r2SCAN meta-GGA predicts that ZnO (P63mc) with Tl on 2.78% of the Zn sites (1.2×10²¹ cm⁻³) (periodic array of neutral dopants, at the undoped r2SCAN lattice, no spin-orbit coupling) (remark: not checked against measurements; its carriers are neither clearly free nor bound) has a magnetic moment per dopant of 0.46 μB, a magnetic moment on Tl of 0.11 μB and a magnetic moment on Tl's neighbors of 0.21 μB.
TASK on r2SCAN geometries gives GaN (hexagonal, P63mc) with 2.78% Pb occupancy on the Ga site (1.2×10²¹ cm⁻³) (periodic array of neutral dopants, at the undoped r2SCAN lattice, no spin-orbit coupling) (remark: not checked against measurements) a magnetic moment per dopant of 1 μB, a magnetic moment on Pb of 0.23 μB and a magnetic moment on Pb's neighbors of 0.64 μB.
TASK on r2SCAN geometries predicts that zinc-blende SiC (3C, F-43m) containing 7.6×10²⁰ Zn atoms/cm³ in place of 1.56% of the Si atoms (periodic array of neutral dopants, at the undoped r2SCAN lattice, no spin-orbit coupling) (remark: not checked against measurements) has a magnetic moment per dopant of 2 μB, a magnetic moment on Zn of 0.18 μB and a magnetic moment on Zn's neighbors of 0.67 μB.
TASK on r2SCAN geometries predicts that GaN (hexagonal, P63mc) with 2.78% Ca occupancy on the Ga site (1.2×10²¹ cm⁻³) (periodic array of neutral dopants, at the undoped r2SCAN lattice, no spin-orbit coupling) (remark: not checked against measurements; its carriers are neither clearly free nor bound) has a magnetic moment per dopant of 1 μB, a magnetic moment on Ca of 0.04 μB and a magnetic moment on Ca's neighbors of 0.49 μB.
TASK on r2SCAN geometries predicts that GaAs (F-43m) with Zr on 6.25% of the Ga sites (1.4×10²¹ cm⁻³) (periodic array of neutral dopants, at the undoped r2SCAN lattice, no spin-orbit coupling) (remark: not checked against measurements) has a magnetic moment per dopant of 1 μB, a magnetic moment on Zr of 0.62 μB and a magnetic moment on Zr's neighbors of -0.10 μB.
TASK on r2SCAN geometries gives P-4m2 Si3Ge with 7.5×10²⁰ Mn atoms/cm³ occupying 2.08% of the Si positions (ordered alloy, periodic array of neutral dopants, site beside 2 Si and 2 Ge, at the undoped r2SCAN lattice, site symmetry mm2, no spin-orbit coupling) (remark: not checked against measurements; another form is close in energy, and other methods may prefer it; its carriers are neither clearly free nor bound) a magnetic moment per dopant of 3 μB, a magnetic moment on Mn of 3.87 μB and a magnetic moment on Mn's neighbors of -0.48 μB.
r2SCAN on r2SCAN+rVV10 geometries gives F-substituted 2H-MoSe2 (P63/mmc, 2.08% of Se replaced, N_F = 6.7×10²⁰ cm⁻³) (bulk layered crystal, periodic array of neutral dopants, at the undoped r2SCAN+rVV10 lattice, site symmetry m, no spin-orbit coupling) (remark: not checked against measurements; another form is close in energy, and other methods may prefer it) a magnetic moment per dopant of 1 μB, a magnetic moment on F of 0.04 μB and a magnetic moment on F's neighbors of 0.92 μB.
LAK on r2SCAN geometries predicts that SiGe (F-43m) at a substitutional V doping level of 3.7×10²⁰ cm⁻³ (Si-site dopant fraction x = 1.56%) (ordered alloy, periodic array of neutral dopants, at the undoped r2SCAN lattice, no spin-orbit coupling) (remark: not checked against measurements) has a magnetic moment per dopant of 2.48 μB, a magnetic moment on V of 2.11 μB and a magnetic moment on V's neighbors of -0.15 μB.